Within PET-OMat-S (machine-learned potential), a Si-on-Sn substitution (Si_Sn) in SrAlSnH (strontium aluminum tin hydride) in #156 (1 of 9 replaced) is found to have a substitution energy E_sub of 0.2 eV.
A (10-10) slab of Hf2S (hafnium sulfide) in #194 (t_film = 8.8 Å) was studied in revPBE, where its calculated electronic band gap equals 0.0 eV.
ZnSiSb2 in #156 was studied in GGA-PBE, where its mean atomic volume equals 29 Å³ per atom.
Within WC, a (110) slab of B1 NaCl (t_film = 7.9 Å) (remark: doubtful: it includes the strain energy of another functional's geometry) is found to have a surface formation energy of 0.4 J m⁻². Measurements on NaCl (Fm-3m) find a surface energy of 0.3 J/m² (single crystal).
Within PBE+D3(BJ), ZnHgIn4S8 in F-43m is found to have a mean atomic volume of 23 Å³ per atom.
A (010) slab of WTiO4 (tungsten titanium oxide) in #65 (t_film = 13.9 Å) was studied in vdW-DF-C09, where its workfunction equals 4.7 eV.
BiSbTe4 in #12 was studied in GGA-PBEsol, where its DOS near E_F (about ±0.2 eV) equals 0.572 states/eV per atom.
Within r²SCAN, a neutral missing Mg atom (V_Mg) in spinel Mg2GeO4 (calculated in a cell of 28 atoms) is found to have a mean outward NN displacement Δr around the defect of 0.117 Å and a max. displacement of host atoms of 0.162 Å.